1. low-density a-InGaZnO$_{4}$ (ρ = 5.53 g/cm³), O atom (bonded to 3 In and 1 Zn at 1.96 to 2.30 Å), sample 1, generated by quenching, no defect introduced: LAK on r2SCAN geometries (remark: such values missed their lab check; a learned potential made the glass) ¹⁷O quadrupolar coupling constant C_Q 2.91 MHz
2. Si(111) slab with every first-layer Si singly terminated by H, Mo atom (in ClMoO2; bonded to 2 O and Cl, and to Si of the surface) of the adsorbed product of the step Si-H* + MoO2Cl2 → Si-MoO2Cl* + HCl, 0.87 nm⁻² coverage: r2SCAN ΔSCF on r2SCAN+rVV10 geometries (remark: its lab check passed, but had no case like this; its calibration, in a metal, may not carry over; the product may have lower forms; less sure, as electrons probably drifted into a level that the hole pulls down; less sure for a transition metal in a compound) Mo 3d5/2 XPS peak position on a binding-energy scale zeroed at the adsorbate-free surface's vacuum level and calibrated with one measured line 235.49 eV
3. gas-phase reaction [Mo(OEt)4]2 → 2 Mo(OEt)4: a collision-limit estimate on ωB97M-V//PBE0-D3(BJ) (remark: not checked against measurements; a ground state's spin is unsure) upper limit of log10 k∞ (k∞ in s⁻¹) at 200 °C -0.6, upper limit of log10 k∞ (k∞ in s⁻¹) at 300 °C 3.3, upper limit of log10 k∞ (k∞ in s⁻¹) at 400 °C 6.0
4. bare Ru(0001), reaction Ru(EtCp)2 → C14H17Ru* + H* (by C-H scission; Ru(EtCp)2 = bis(ethylcyclopentadienyl)ruthenium) at a full inhibitor layer of 2,2,6,6-tetramethyl-3,5-heptanedione (enol) (bound by Hthd → C11H19O2* + ½ H2; 1.9 per nm²), 1.57 nm² cell: r2SCAN+rVV10 (remark: not checked against measurements) ΔE, separated reactants → adsorbed products 0.88 eV
5. the gas-phase dissociation GaMe(SH) → GaMe + SH: ωB97M-V//ωB97X-D3(BJ) (remark: not checked against measurements) BDE(0 K) 1.98 eV
6. clean Si(001)-(2×1), reaction AsH2C(CH3)3(g) → AsHC(CH3)3* + H* (dissociative adsorption; AsHC(CH3)3 goes to the Si atom and H to the Ge atom) at neighbouring atoms of two dimers in one row (bare Si and bare Ge), 2.36 nm² supercell: rev-vdW-DF2//r2SCAN+rVV10 (remark: not checked against measurements; a state with two lone dangling bonds may have a lower, spin-polarized form) reaction energy from separated reactants to product -1.54 eV
7. amorphous Si$_{2}$N$_{2}$O (1.7 NH$_{2}$/nm², 3.4 OH/nm², 3.4 NH/nm²), reaction O-[C3H9Si]* + MoCl5 → O-MoCl4* + [C3H9Si]Cl at a full inhibitor layer of (dimethylamino)trimethylsilane (bound by SiMe3(NMe2) + H* → SiC3H9* + C2H7N; 2.5 per nm²), less one molecule per cell,, surface cell area 1.18 nm²: r2SCAN+rVV10 (remark: not checked against measurements; its edge-sharing tetrahedra may be unusually reactive; one patch of a glass that a learned potential made; the slab has a lower form) transition-state energy referenced to the reactants at infinite separation 1.49 eV, activation barrier relative to the adsorbed state 2.22 eV, overall energy change of reaction from isolated reactants to isolated products 0.10 eV
8. reaction Ir(C2H4)2(Cp)* + O* → Ir(cyclo[CCHCHCHCH])(C2H4)2* + OH* on Ir(111): optB88-vdW//rev-vdW-DF2 (remark: the same calculation in rev-vdW-DF2 missed its lab check; a lower path, on which other bonds change too, may exist) activation energy relative to the separately adsorbed reactants 0.65 eV
9. reaction [NbOCl$_{2}$(OH)$_{2}$(H$_{2}$O)]⁻(aq) ⇌ [NbOCl$_{2}$(OH)$_{3}$]²⁻(aq) + H⁺(aq): PBE0-D3(BJ)/SMD//B3LYP-D4 with 12 explicit outer waters (remark: the same calculation in ωB97M-V/SMD missed its lab check; the method's mean absolute error on like measurements is 2.2 log units) ionisation constant pKa at 25 °C 1.8
10. gaseous [La(SMe)3]2: PBE0-D3(BJ) shortest centre–ligand La–S bond length 2.680 Å, r$_{max}$(La–S), central atom to ligand 2.912 Å, intrinsic atomic orbital (IAO) charge of the central La atom 0.86 e, atoms-in-molecules (AIM) charge of the central La atom 1.91 e, through-space distance between the two central atoms 3.477 Å
11. VSi$_{2}$ (#180), off-center B on the V site: GGA-PBEsol (remark: not checked against measurements) ΔE$_{f}$ relative to the most stable B site (V-rich limit set by E$_{f}$ = 0 for a native defect) 4.74 eV, ΔE$_{f}$ relative to the most stable B site (Si-rich limit set by E$_{f}$ = 0 for a native defect) 0.26 eV, defect formation energy relative to the lowest-energy B site, with chemical potentials halfway between their extremes 2.08 eV
12. Li–Ar pair (neutral atoms, isolated), CM-frame energies, classical scattering off the repulsive wall of the lowest electronic state found: scalar-relativistic r2SCAN (remark: not checked against measurements) cross section for momentum transfer at an energy of 100 eV 1.68 Å², cross section for momentum transfer at an energy of 300 eV 0.738 Å², cross section for momentum transfer at an energy of 1000 eV 0.273 Å², cross section for momentum transfer at an energy of 3000 eV 0.0870 Å²
13. LiF (100), reaction Li* + F* + CH3OH(g) → Li(OCH3)* + HF(g) at a top Li atom (originally bonded to 5 F), 1.18 nm² supercell: HSE06-D3(BJ)//r2SCAN+rVV10 (remark: not checked against measurements) ΔE$_{rxn}$ for the ligand-uptake step 0.89 eV
14. Mo(CO)3 adsorbed on Mo(110) precovered with 11.4 O per nm², 1.75 nm² cell: rev-vdW-DF2 (remark: this method missed its lab check on clean surfaces; the layer rearranges into a higher form than its reference, and a lower one may exist; the layer has a lower arrangement that the search missed) formation energy ΔE$_{f}$ with respect to solid molybdenum and gaseous CH$_{4}$, H$_{2}$O and H$_{2}$ 5.32 eV
15. monoclinic ZrO2 (P21/c), Si on Zr's site, net spin 1 μB at charge +1 and 0 μB at charge 0, in a metastable form at charge +1: DD-r2SCAN (remark: such barriers missed their lab check, and real ones can be far lower) classical electron capture barrier at charge +1 from the configuration coordinate diagram 1.61 eV
16. surface Al vacancy on C2/m CuAl(20$\bar{1}$) with Al/Cu termination, surface atoms displaced to the most stable 1×1 structure found, β = 125° setting: r²SCAN (remark: not checked against measurements; its lowest form is Cu vacancy plus Cu on Al's site; this form of the face wouldn't be stable in equilibrium) Vineyard pre-exponential factor of the jump rate along [0$\bar{1}$0] 7.7 THz, ν$_{imag}$ at the saddle point (magnitude), along [0$\bar{1}$0] 1.6 THz
17. gaseous SiH2(OEt), name: ethoxodihydridosilicon: B2GP-PLYP-D3(BJ)//ωB97X-D3(BJ) (remark: not checked against measurements) vertical IP 7.91 eV, adiabatic ionization potential 6.82 eV, vertical first electron affinity 0.46 eV, AEA 1.18 eV, vertical detachment energy of the anion 1.89 eV
18. 3C-SiC, F$_\text{i}$, charge -1, defect conc. 1E20 cm-3, w/o free-carrier scattering: HSE06 (partly with r2SCAN force constants) + T-matrix and Boltzmann transport (remark: the same calculation in r2SCAN missed its lab check on dopants that give free carriers; the defect's scattering is probably a little low; may not be converged in the phonon mesh) lattice thermal conductivity κ$_{L}$ at 300 K with the defect modeled as a massless force-constant perturbation 384 W/m·K
19. wurtzite GaN (P63mc), Cr on Ga's site, charge +1, spin 1, about C3v symmetry, nucleus: Ga with 4 N at 1.94 to 1.99 Å, 3.2 Å from the atom with the most spin, mean of 3 alike: DD-PBE0 on HSE06 geometries (remark: the isotropic part lacks core polarization) isotropic hf interaction constant a of ⁶⁹Ga 22.0 MHz, b(⁶⁹Ga) (axial hf term, A∥ = a + 2b) 1.54 MHz
20. rock-salt TiN (Fm-3m), (111) top surface, current in that plane and perpendicular to [10-1], single crystal with fully diffuse surfaces: r2SCAN + a Boltzmann size-effect model (remark: not checked against measurements; its bulk resistivity comes from a calculation that missed its lab check) square-wire resistivity at 295 K and 5 nm linewidth 28.7 μΩ·cm, square-wire resistivity at 295 K and 10 nm linewidth 22.1 μΩ·cm, square-wire resistivity at 295 K and 20 nm linewidth 19.1 μΩ·cm
21. Al_B in free-standing monolayer h-BN: r2SCAN+rVV10 (remark: depends on the cell's size; a lower bound, as the guest's own compounds aren't counted; not checked against measurements) neutral defect formation energy (B-rich, Al from fcc Al) 2.61 eV, neutral defect formation energy (N-rich, Al from fcc Al) -0.08 eV
22. polar orthorhombic (Pca21) Hf0.5Zr0.5O2, (001) film at -3% biaxial strain, one quasi-random Hf16Zr16O64 cell, uniform polarization reversal through the tetragonal structure: r2SCAN+rVV10 (remark: this method missed its lab check; real films switch at far lower fields) intrinsic coercive field from the maximum slope of the switching path, forward 16.7 MV/cm, backward-switching intrinsic E$_{c}$, from the steepest gradient of the energy–polarization path 16.7 MV/cm
23. interstitial F in amorphous In-Ga-Zn oxide (In:Ga:Zn = 1:3:6), at a site where it rests at charge -1 as a fluoride ion, with F bonded to Zn at 2.11 Å, In at 2.15 Å, Zn at 2.35 Å, Fermi level at the conduction band minimum, against ½F2: DD-PBE0 (remark: a learned potential made the glass; not checked against measurements; one site in one model) formation energy in charge state -1 -4.16 eV
24. the gas-phase reaction VFCl3 → VCl3 + F: PBE0-D3(BJ) BDE at 298 K 428.5 kJ/mol, entropy of reaction at 298 K and 1 bar 133 J/(mol K)
25. formation of Hhfac* and NH$_{2}$NH* from hfac* and N$_{2}$H$_{4}$* on Cu(111), Hhfac: hexafluoroacetylacetone (enol), hfac: hexafluoroacetylacetonate: harmonic transition-state theory on rev-vdW-DF2 (remark: this method missed its lab check on barriers) log10 of the reverse reaction rate per site in s⁻¹ at unit coverages and 300 °C 11.6
26. interstitial H in amorphous In-Ga-Zn oxide (In:Ga:Zn = 3:1:1), charge -1, as a hydroxyl whose O is bonded to Zn at 2.01 Å, Zn at 2.13 Å, In at 2.28 Å, with the next O 1.44 Å from H: r²SCAN (remark: a learned potential made the glass; this method's wavenumbers just missed their lab check) ν_O-H (harmonic) 2449 1/cm, O-H bond length 1.031 Å, Bader charge of H 0.62 e
27. a-In-Zn-O (cation ratio In:Zn = 1:1), O atom (of those within 4 Å) whose 1s level changes most at an O vacancy holding one H (charge -1; with two electrons trapped on metals): LAK ΔSCF on r2SCAN geometries (remark: not checked against measurements; a learned potential made the glass; without the cell's charged background, about 0.2 eV higher per unit of positive charge; most sites may ionize in a larger cell; some sites aren't minima in HSE06; most sites are probably less stable than at charge +1) average O 1s binding energy shift of 5 sites with respect to the O average in the defect-free film -0.43 eV, O 1s binding energy minus its mean over O atoms in the defect-free film, lowest of 5 sites -1.50 eV, O 1s chemical shift with respect to the average O 1s binding energy in the defect-free film, highest of 5 sites 0.13 eV
28. SnCl$_{4}$ + SiH$_{2}$I$_{2}$ → SnCl$_{3}$I + SiH$_{2}$ClI ligand-exchange transition state in the gas phase, on the S = 0 spin surface: ωB97X-D3(BJ) modulus of the imaginary frequency ω‡ 135 1/cm, Hirshfeld partial charge summed over the first reactant's atoms -0.15 e
29. 180° polarization domain wall on the (010) plane of orthorhombic Zr$_{0.75}$Hf$_{0.25}$O$_{2}$ (space group No. 29, Pca2_1), with the tetragonal pattern reversed and the polar layers in register, which is locally Pbca, cations ordered with one Hf in each 12-atom cell: r²SCAN (remark: not checked against measurements) γ$_{DW}$ -14.9 mJ/m², barrier for the whole wall to move one step with oxygen crossing the cation plane 217.5 mJ/m², change in polarisation across the wall, with O crossing the cation plane 136.4 μC/cm²
30. gaseous MgCl(OSiMe3), name: chloro(trimethylsiloxo)magnesium: binary-encounter-Bethe (BEB) theory on Hartree-Fock orbitals with an ωB97M-V threshold (remark: not checked against measurements) σ$_{ion}$ (total, electron impact, 70 eV) 19.0 Å², σ$_{ion}$ (total, electron impact, 100 eV) 18.3 Å², σ$_{ion}$ (total, electron impact, 200 eV) 14.3 Å², σ$_{ion}$ (total, electron impact, 500 eV) 8.27 Å², σ$_{ion}$ (total, electron impact, 1000 eV) 4.98 Å²
31. In$_{2}$O$_{3}$ (amorphous), In atom (neighbours O at 2.06, 2.11, 2.14 and 2.17 Å; H at 1.88 Å; nearest metal In at 3.17 Å; 1.88 Å from the defect) at an O vacancy holding two H (charge +2; as one H on metal and a hydroxyl; the missing O was bonded to 4 In; nearest metals In at 2.1 Å, In at 2.5 Å, In at 2.8 Å, In at 2.9 Å and In at 3.5 Å): r2SCAN ΔSCF (remark: not checked against measurements; a learned potential made the glass; without the cell's charged background, about 0.2 eV higher per unit of positive charge) In 3d core-level shift (CLS) from the mean In binding energy in the pristine film 0.33 eV
32. a-HfO$_{2}$ with an OH site density of 6.7 sites/nm², reaction O-[C3H9Si]* + HfCp2Cl2 → O-Hf(C5H5)2Cl* + [C3H9Si]Cl (HfCp2Cl2 = dichlorobis(cyclopentadienyl)hafnium) at a full inhibitor layer of (dimethylamino)trimethylsilane (bound by SiMe3(NMe2) + H* → SiC3H9* + C2H7N; 2.5 per nm²), less one molecule per cell,, 10 Pa gas pressure, 1.19 nm² cell: transition-state theory on rev-vdW-DF2//r2SCAN+rVV10 (remark: not checked against measurements; one patch of a glass that a learned potential made; with estimated vibrations) log10(r$_{net}$ / s⁻¹) per site at 150 °C, competing reactions neglected -23.3, log10(r$_{net}$ / s⁻¹) per site at 250 °C, competing reactions neglected -18.9, log10(r$_{net}$ / s⁻¹) per site at 350 °C, competing reactions neglected -15.9